Calculated properties

Calculations on Au3Al2GaSe6 (C2/m) with PBEsol yield an enthalpy of formation of -0.40 eV atom⁻¹.
Calculations on C15 HfV2 (Fd-3m) with r²SCAN yield a N(E) within ~0.2 eV of E_F of 2.392 states/eV per atom.
Calculations on MgGeS2 (R-3m) with PET-OMat-S (machine-learned potential) yield a bulk modulus K of 66 GPa.
Calculations on InB4N3P2 (Imm2) with PBEsol yield a volume per atom of 9.9 A^3/atom.
With OFR2, we obtain for TaAs (R3m) a calculated E_gap of 0.00 eV.
With PBEsol, we obtain for Zr3NiAgCuAl3 (P-6) (remark: doubtful) an electrical resistivity at 300 K of 101.5 micro-ohm cm.
Calculations on MgZn7SSe7 (P3m1) with PET-MAD-S 1.6 (machine-learned potential) yield an enthalpy of formation of -0.95 eV atom⁻¹.
With vdW-DF3-opt1, we obtain for CaHfIrAl (F-43m) (remark: without LO-TO splitting) a highest phonon wavenumber at q = 0 (without LO–TO splitting) of 307 cm-1.